First-principles data

Sc₄Co in I4/m ((100) biaxial strain, ε_∥ = +1%, ε_⊥ = 0) was studied in PBEsol, where its lowest Γ-point phonon frequency excluding acoustic modes (imaginary reported as negative) equals 83.37 cm⁻¹. Within PET-OMat-S (machine-learned potential), HfTi₂Ga₃ in P-3m1 is found to have a lowest Γ-point phonon frequency excluding acoustic modes (imaginary reported as negative) of 85.89 cm⁻¹. Within GFN1-xTB (tight binding), ordered In₀.₆Al₀.₄P₀.₆As₀.₄ in Imm2 is found to have a lowest Γ-point phonon frequency excluding acoustic modes (imaginary reported as negative) of 24.64 cm⁻¹. Within PBEsol, AlBN₂ in Pmn2₁ is found to have a lowest Γ-point phonon frequency excluding acoustic modes (imaginary reported as negative) of 280.1 cm⁻¹, a mean κ_lat (T = 300 K) of 75.92 W m-1 K-1 and an orientation-averaged phonon thermal conductivity at 300 K for isotopically pure material of 77.60 W m-1 K-1. Within r2SCAN, Si2CGe in Fmm2 (-2.4% uniaxial strain along [001], other dimensions held) is found to have a lowest Γ-point phonon frequency excluding acoustic modes (imaginary reported as negative) of 156.6 cm⁻¹. Within PET-OMat-S+D3(BJ) (machine-learned potential), lime (calcium oxide) (biaxially strained by +1% in the (110) plane) is found to have a lowest Γ-point phonon frequency excluding acoustic modes (imaginary reported as negative) of 251.5 cm⁻¹. Fe7Al2 in P-3m1 (at 3 GPa) was studied in PBEsol, where its lowest Γ-point phonon frequency excluding acoustic modes (imaginary reported as negative) equals 144.2 cm⁻¹. Within HSE06, Ti₄FeNi in P4/mmm is found to have a lowest Γ-point phonon frequency excluding acoustic modes (imaginary reported as negative) of 108.7 cm⁻¹. Within rVV10, PtS2Cl6 in P-1 (at 8 GPa) is found to have a lowest Γ-point phonon frequency excluding acoustic modes (imaginary reported as negative) of 72.10 cm⁻¹. Ti₃NbC₂N₂ in P4mm was studied in PBEsol, where its lowest Γ-point phonon frequency excluding acoustic modes (imaginary reported as negative) equals 171.7 cm⁻¹ and its electron mean free path at 300 K equals 3.892 nm. ordered In₀.₈Ga₀.₂P₀.₈As₀.₂ in I-4m2 was studied in LDA, where its lowest Γ-point phonon frequency excluding acoustic modes (imaginary reported as negative) equals 46.31 cm⁻¹. Within PBEsol, SrMgAl in P4/nmm is found to have a lowest Γ-point phonon frequency excluding acoustic modes (imaginary reported as negative) of 87.79 cm⁻¹, a phonon contribution to the basal-plane electrical resistivity at 300 K of 17.44 μΩ·cm, a c-axis electron-phonon resistivity at 300 K of 82.69 μΩ·cm, a λ_e-ph of 0.290 and an electron mean free path at 300 K of 7.902 nm.